crystal	space group	method	density of states at the Fermi energy [per eV per atom]
CaIr2Si2	I4/mmm, No. 139	r2SCAN	0.25
CrRh4Ir	Cmmm	r2SCAN	0.88
rock-salt LuBi	Fm-3m	r²SCAN+rVV10	0.11
Y3Mg3Ag2Au	P-62m, No. 189	r2SCAN	0.82
BaAu4Zn2	I4/mmm, No. 139	r2SCAN	0.24
Ca3Ga9Al2	Immm	r2SCAN	0.32
Zr2V4Ge3C3	C2/c, No. 15	r2SCAN	0.61
FeCuSb	P4/nmm, No. 129	r2SCAN	0.38
LaAuAs	P3m1, No. 156	r2SCAN	0.51
PtTe2 (platinum ditelluride)	P63mc, No. 186	r²SCAN+rVV10	0.31
NaLaCu2P2	P-3m1, No. 164	r2SCAN	0.11
VZn15	P-6m2, No. 187	r2SCAN	0.26
TiNb15	Pm-3m, No. 221	r2SCAN	1.43
Sr2Pd5Sb2	P4/mmm, No. 123	r2SCAN	0.40
TiRh6Ga	P4/mmm, No. 123	r2SCAN	0.76
CaCu4As2	P42/mnm, No. 136	r2SCAN	0.19
YRh2Zn2	P4/mbm, No. 127	r2SCAN	0.24
MgRuSi2	Cmcm	r2SCAN	0.16
Ca2Pt4CuGe3	P-4m2, No. 115	r2SCAN	0.53
Sc4W2Zn3C3	C2/c, No. 15	r2SCAN	0.45
FeGeO	Amm2, No. 38	r2SCAN	0.27
MgTi2Co3	P4/mmm, No. 123	r2SCAN	0.42
FeRh5Ga4	P4/mmm, No. 123	r2SCAN	0.31
Sr5Ge3	I4/mcm	r2SCAN	0.25